Calculated properties

Within PBEsol on r2SCAN geometries, Nb diffusion via vacancies in RuTi (Pm-3m) (on Ti's site, paired with a vacancy of Ti) (remark: not checked against measurements) is found to have a solute-vacancy binding energy (positive if they attract) of 0.17 eV.